Simulation summary

1. BiSbO4 (space group No. 141): WC (remark: doubtful) effective mass of electrons 1.31 m_e
2. Cs2SrF4 (space group No. 139): r2SCAN+SOC effective mass of electrons 0.48 m_e